First-principles data

| Formula | System | Functional | Remark | C 1s binding energy shift vs. C bound to 3 H and N in gaseous TEMAH [eV] |
|---|---|---|---|---|
| α-cristobalite SiO2(101) with 4.9 single silanols per nm² | C atom (in C9H23HfN2O; bonded to 3 H and N; 3.9 Å above the adsorbate-free surface's top heavy atom) of the adsorbed product of the step O-Hf(NEtMe)3* + iPrOH → O-Hf(NEtMe)2(OiPr)* + HNEtMe (earlier: Hf(NEtMe)4 binds at O-H and loses NEtMe as HNEtMe), coverage 0.61 per nm² | HSE06 ΔSCF on r²SCAN+rVV10 geometries | not checked against measurements; the product may have lower forms | -0.13 |